At the r2SCAN meta-GGA level, Cs2LiO4V (space group Cmc2_1) shows a net spin moment of 0.00 μB/atom.

According to r2SCAN meta-GGA, AlBe2F14H4InNNa2Tl3 (space group P1) has an average volume per atom of 12.9 Å^3/atom.